DFT results

transition-state theory on optB88-vdW//r²SCAN+rVV10 gives bis(ethylcyclopentadienyl)ruthenium adsorbed on clean Ru(10-10) surface (0.92 nm² supercell) (remark: not checked against measurements; crowded by its periodic images; its electronic state is in doubt; r2SCAN+rVV10's magnetism here may be an artefact; the adsorbed molecule has a nearly broken bond) a Arrhenius activation energy of molecular desorption (250 °C) of 3.57 eV, a log10 of the rate constant of molecular desorption in s⁻¹ (150 °C) of -24.8, a log10 of the rate constant of molecular desorption in s⁻¹ (250 °C) of -16.6, a log10 of the rate constant of molecular desorption in s⁻¹ (350 °C) of -11.1 and a log10 of the rate constant of molecular desorption in s⁻¹ (450 °C) of -7.2. HSE06-D3(BJ)//r²SCAN+rVV10 gives the reaction MoCl5 → MoCl4* + Cl* at a full inhibitor layer of aniline (bound by aniline + OH* → C6H6N* + H2O; 4.6 per nm²) on hydroxylated monoclinic HfO2(-111), with 2.3 terminal OH and 2.3 bridging OH per nm² (1.31 nm² cell) (remark: not checked against measurements; from a constrained structure, not a true saddle) a transition-state energy (relative to the separated reactants) of 4.99 eV, an activation barrier (from the adsorbed state) of 5.65 eV and a shift of the transition-state energy by the inhibitor (inhibited less uninhibited surface, each at its best site) of 8.32 eV. transition-state theory on optB88-vdW//r²SCAN+rVV10 predicts that HfCl4 adsorbed on a full inhibitor layer of pinacolborane (bound by HBpin + H* → BC6H12O2* + H2; 1.7 per nm²), less one molecule per cell, on amorphous Si3N4 with 4.3 NH2 and 4.3 NH per nm² (1.16 nm² cell) (remark: not checked against measurements; one patch of a glass that a learned potential made; the slab has a lower form; with estimated vibrations) has a Arrhenius activation energy of molecular desorption (250 °C) of 2.04 eV, a log10 of the rate constant of molecular desorption in s⁻¹ (150 °C) of -5.2, a log10 of the rate constant of molecular desorption in s⁻¹ (250 °C) of -0.5 and a log10 of the rate constant of molecular desorption in s⁻¹ (350 °C) of 2.6. r²SCAN+rVV10 predicts that the reaction RuCpEt(CO)2 → Ru(C5H5)Et(CO)* + CO* (RuCpEt(CO)2 = dicarbonyl(cyclopentadienyl)(ethyl)ruthenium) at a full inhibitor layer of acetylacetone (enol) (bound by Hacac → C5H7O2* + ½ H2; 3.4 per nm²), less one molecule per cell, on bare TiN(100) (1.78 nm² cell) (remark: not checked against measurements; an unconfirmed saddle; its electronic state is in doubt) has an activation barrier (from the adsorbed state) of 1.97 eV. rev-vdW-DF2//r²SCAN+rVV10 predicts that the reaction Hf(NMe2)4 → C8H23HfN4* + H* (by C-H scission; Hf(NMe2)4 = tetrakis(dimethylamido)hafnium) at a full inhibitor layer of (dimethylamino)dimethyl(octyl)silane (bound by SiMe2(nOct)(NMe2) → SiC11H26N* + CH3*; 1.3 per nm²), less one molecule per cell, on clean W(110) surface (1.48 nm² supercell) (remark: not checked against measurements) has a transition-state energy (relative to the separated reactants) of -0.44 eV, an activation barrier (from the adsorbed state) of 0.56 eV, a shift of the transition-state energy by the inhibitor (inhibited less uninhibited surface, each at its best site) of 2.60 eV and a reaction energy (from the separated reactants to the adsorbed products) of -2.45 eV. transition-state theory on r²SCAN+rVV10 predicts that the reaction C4H9S* + H2O → Et2S + OH* at a full inhibitor layer of diethyl sulfide (bound by Et2S → C4H9S* + ½ H2; 2.7 per nm²) on clean Cu(111) surface (surface cell area 1.48 nm², p = 10 Pa) (remark: this method missed its lab check on layers' densities and losses) has a log10 of the rate constant of desorption of the gaseous product in s⁻¹ (250 °C) of 8.8 and a log10 of the reaction probability per collision (250 °C) of -5.0. optB88-vdW//r²SCAN+rVV10 gives MoCl5 adsorbed on a full inhibitor layer of (dimethylamino)dimethyl(octyl)silane (bound by SiMe2(nOct)(NMe2) + H* → SiC10H23* + C2H7N; 2.8 per nm²), less one molecule per cell, on a-SiO2 with a surface OH coverage of 4.1 per nm² (1.45 nm² supercell) (remark: not checked against measurements; a better pose may have been missed; one patch of a glass that a learned potential made; the reference layer relaxed to a lower form; the slab has a lower form) a molecular adsorption energy (negative if bound) of -0.89 eV. RPBE//r²SCAN+rVV10 gives the reaction C5H15N2Si* → CH3* + C4H12N2Si* at a full inhibitor layer of tris(dimethylamino)(methyl)silane (bound by SiMe(NMe2)3 → SiC5H15N2* + C2H6N*; 1.3 per nm²) on clean Mo(110) surface (1.54 nm² supercell) (remark: r2SCAN+rVV10 missed its lab check on layers' densities and losses; a higher saddle may lie on the way) an activation barrier of 0.58 eV. transition-state theory on rev-vdW-DF2//r²SCAN+rVV10 gives the reaction MoO2(acac)* + H2 → MoHO2* + Hacac on amorphous MoO3 with 4.1 OH per nm² (a model of molybdenum's native oxide), carrying the product of O-H* + MoO2(acac)2 → O-MoO2(acac)* + Hacac (surface cell area 1.46 nm², p = 10 Pa) (remark: not checked against measurements; from a constrained structure, not a true saddle; one patch of a glass that a learned potential made; the precursor's own reaction is doubtful; with estimated vibrations) a Arrhenius activation energy of the reaction from the adsorbed state (250 °C) of 1.42 eV, a log10 of the rate constant of the reaction from the adsorbed state in s⁻¹ (250 °C) of -2.4 and a log10 of the reaction probability per collision (250 °C) of -16.6. transition-state theory on rev-vdW-DF2//r²SCAN+rVV10 predicts that H2O adsorbed on a full inhibitor layer of butylphosphonic acid (bound by BuPO3H2 → PC4H10O3* + H*; 2.8 per nm²) on wurtzite-type CoO(0001) surface with a bridging OH coverage of 5.7 nm⁻² (model of the native oxide of Co) (surface cell area 1.40 nm², p = 10 Pa) (remark: r2SCAN+rVV10 missed its lab check on layers' densities and losses; includes a rearrangement of the surface; this method nearly closes the oxide's gap) has a log10 of the equilibrium fractional coverage by the intact molecule, ignoring reactions (250 °C) of -7.9. r²SCAN+rVV10 gives tetrakis(ethylmethylamido)hafnium adsorbed on fluorine-functionalized amorphous Al2O3 at a coverage of 7.2 F/nm² (2.22 nm² supercell) (remark: includes a rearrangement of the surface; one patch of a glass that a learned potential made; the slab has a lower form) a change in the cell's dipole moment on adsorption (positive if its positive end points outward) of 1.30 e Å, a zero-point correction to the adsorption energy of 0.26 eV and a harmonic entropy of adsorption (250 °C, 1 bar) of -315 J/(mol K).